Simulation summary

DFT-HSE06 gives the Pt_i defect in 2H-MoS2 (P63/mmc, #194) (remark: this charge state isn't settled) a distance between Pt and its nearest neighbor S in the +1 charge state of 2.19 Å.